## wurtz-stannite Cu2HgSiS4
vdW-DF-cx results
calculated largest eigenvalue gap in the neighborhood of the Fermi level: 0.488 eV
calculated energy separation between the highest filled and lowest empty states: 0.488 eV

## monoclinic Cs2K2OsO4 [C2/m, #12]
HSE06 results
remark: doubtful
calculated largest eigenvalue gap in the neighborhood of the Fermi level: 1.979 eV

## monoclinic InAt3 [C2/m, #12]
MS-B86bl results
hole effective mass (harmonic mean over directions): 1.038 m0

## hexagonal Co3Cu [P-6m2, #187], Pd at the Cu position (Pd_Cu), x_Pd = 25%
LDA results
density of electronic states g(E) within roughly 0.4 eV on either side of the Fermi level: 1.054 states/eV per atom
spin polarisation near the Fermi level: -50.86 %
total spin magnetic moment of the cell: 19.28 μB
maximum local spin moment: 1.706 μB

## PtCu8 [I4/mmm], (001) surface, 5.4 Å film
r2SCAN results
remark: doubtful
density of electronic states g(E) within roughly 0.2 eV on either side of the Fermi level: 0.323 states/eV per atom

## tetragonal MoIr5Al4 [P4/mmm, #123], neutral Mo vacancy (V_Mo), simulation box of 40 atoms
r2SCAN results
avg. 1NN radial relaxation around the defect (+ outward, − inward): -0.034 Å
maximum displacement of a host atom from its unrelaxed position: 0.118 Å

## cubic Sr2CaRuO6 [Fm-3m, #225]
r2SCAN+D3(BJ) results
remark: not the ground state
calculated VBM–CBM gap: 0.00 eV

## MgZnSiO4 [Imma]
rigid-ion Morse (force field) results
Hill shear modulus: 73.50 GPa
VRH-averaged elastic modulus E: 193.6 GPa
max. Γ phonon freq. (computed cell): 899.9 cm-1
Voigt-Reuss-Hill Poisson ratio ν_VRH: 0.317
polycrystalline longitudinal sound velocity: 7.938 km/s
S-wave velocity of the polycrystalline material: 4.108 km/s

## monoclinic Fe4ZnGa(110) surface [C2/m, #12], 14.0-Å-thick slab
HISS results
remark: doubtful: it includes the strain energy of another functional's geometry
surface energy per unit area: 1.49 J m⁻²

## tetragonal Nb2Pt9Al [P4/mmm, #123], Au at the Pt position (Au_Pt) (site 3 of 4), 1 out of 18
HSE06 results
density of electronic states g(E) within roughly 0.4 eV on either side of the Fermi level: 0.565 states/eV per atom

## orthorhombic Ti3TaGe2Si6 [C222, #21], neutral Ge vacancy (V_Ge), simulation box of 24 atoms
r2SCAN results
avg. 1NN radial relaxation around the defect (+ outward, − inward): -0.040 Å
maximum displacement of a host atom from its unrelaxed position: 0.170 Å

## tetragonal AgBiOSe [P4/nmm, #129], neutral Bi vacancy (V_Bi), simulation box of 32 atoms
r2SCAN results
avg. 1NN radial relaxation around the defect (+ outward, − inward): 0.219 Å
maximum displacement of a host atom from its unrelaxed position: 0.221 Å